First-principles data

orthorhombic intermetallic Sc2MnRh3(100) (Cmmm), slab thickness = 8.7 Å by DFT-PBEsol => magnetization M 0.71 μB per atom